Simulation summary

* tetragonal ScPd₂Cu(100) surface in I4/mmm, tetragonal, film thickness 8.0 Å: r2SCAN meta-GGA surface energy 1.73 J/m^2
* hexagonal KBaSb in P6₃/mmc, hexagonal: PET-OMat-S (machine-learned potential) volume per atom 39.9 Å^3/atom